Calculated properties

When TiRu3Al6 intermetallic [Amm2] (+1% biaxial strain parallel to (010)) is calculated with GGA-PBE, the density of states within about 0.2 eV of the Fermi level is 0.420 states/eV per atom.